{"compound": "Mg6PdGa2", "space_group": "P-62m", "method": "r²SCAN", "magnitude of the Ga quadrupole coupling constant [MHz]": 32.7, "Ga NQR frequency ν_NQR (highest line) [MHz]": 16.3}